Computed values

PBEsol gives La$_{2}$CN$_{2}$O$_{2}$ in P-3m1, #164 a lowest optical phonon at the zone centre (negative if imaginary) of 90.53 cm⁻¹, a mean electronic relative permittivity of 4.302, a long-wavelength refractive index (mean over directions) of 2.074 and a birefringence (extraordinary less ordinary index) of 0.315.

MACE-MPA-0 (machine-learned potential) gives TaRh$_{2}$Al$_{3}$ in P4mm, #99 a volume of 14.6 Å³/atom.